Simulation summary

According to r²SCAN with a full core hole, an O atom (neighbours In at 2.12 Å (which has 5 O), In at 2.16 Å (6 O), In at 2.25 Å (6 O), In at 2.37 Å (6 O)) in amorphous oxide with a metal composition of In:Ga:Zn = 4:2:3 (pristine, quenched model 1, 1 eV broadening, energies calibrated against the measured ZnO peak) (remark: not checked against measurements; a learned potential made the glass) has an O K-edge absorption cross section at the 1st of 2 peaks of 1.14 Mb and an absolute height of the 2nd of 2 peaks in the oxygen K-edge absorption spectrum of 0.73 Mb.